{"formula": "*Rh(CO)4 → *Rh(CO)3 + *CO on Rh(111) (CO precoverage 4.0 nm⁻²)", "case": "surface cell area 1.01 nm²", "xc": "rev-vdW-DF2", "stretched Rh-O bond length in the TS geometry (bond breaking) [Å]": 3.02, "ν‡ (magnitude of the imaginary frequency, fixed slab) [cm⁻¹]": 69, "Bader charge on the adsorbate in the transition state (net) [e]": -0.33, "E_ZPE(TS) − E_ZPE(IS) [eV]": -0.02}